DFT results

WC gives gamma-Ge$_3$N$_4$ (remark: doubtful: it includes the strain energy of another functional's geometry) a relative energy vs. the P31c polymorph of -29.20 meV/atom.